[r2SCAN] Sr2IrTaO6 (P21/c): E_form = -2.68 eV atom⁻¹
[r2SCAN] K4GeSi2Te6 (C2): E_form = -0.72 eV atom⁻¹